We ran DFT (PBEsol) on tetragonal LaB12Pb [P4/mmm, no. 123] (+1% biaxial strain in the (001) plane) and found that its strain normal to the (001) plane is -0.160 %.